- SiCl3CH3/Mo(110): r2SCAN+rVV10//rev-vdW-DF2 (remark: the same calculation in rev-vdW-DF2 missed its lab check) adsorption energy (negative if bound) -0.80 eV, formation energy (against CH4(g), SiH4(g), HCl(g) and H2(g)) -3.29 eV
- WF6 adsorbed on hydroxylated α-cristobalite SiO2(101) with 4.9 single Si–OH groups per nm², molecular adsorption, coverage 0.61 nm⁻²: r2SCAN+rVV10 (remark: this method missed its lab check) adsorption energy (negative if bound) -0.38 eV
- HCOOH adsorbed on the fluorinated α-Al2O3(0001) surface with a bridging F density of 15.3 nm⁻², molecular adsorption, coverage 0.73 nm⁻²: r2SCAN+rVV10 (remark: not checked against measurements) adsorption energy (negative if bound) -0.28 eV
- RuCp2 adsorbed on bare β-Si3N4(0001), molecular adsorption, coverage 0.67 nm⁻²: r2SCAN+rVV10 (remark: not checked against measurements; partly dissociated, with a bond stretched by over 18%; the surface is metastable, as it has a lower form) adsorption energy (negative if bound) -2.57 eV
- Ru(Me-amd)2(CO)2 adsorbed on Ru(0001) precovered with 12.6 Si per nm², 1.59 nm² cell, Me-amd: N,N'-dimethylacetamidinate: rev-vdW-DF2 (remark: this method missed its lab check on clean surfaces; the surface itself rearranges; an adsorbed state may be short-lived; the layer has a lower arrangement that the search missed; the search may have missed a lower arrangement of the layer) adsorption energy (negative if bound) -0.89 eV
- SiH4 on Cl-terminated Si(111), all top-layer Si dangling bonds capped by Cl, molecular adsorption, coverage 0.87 nm⁻²: ωB97M-V//r2SCAN+rVV10 (remark: not checked against measurements) adsorption energy (negative if bound) -0.16 eV
- HF adsorbate on a hydroxylated monoclinic HfO2(001) surface with a bridging OH coverage of 7.6 per nm², molecular adsorption, coverage 0.95 nm⁻²: HSE06-D3//r2SCAN+rVV10 (remark: not checked against measurements; at best metastable, as a reacted form is lower in r2SCAN+rVV10) adsorption energy (negative if bound) -0.64 eV